- LuTeF [R3̄m, No. 166]: HSE06 V/N 23.4 Å^3/atom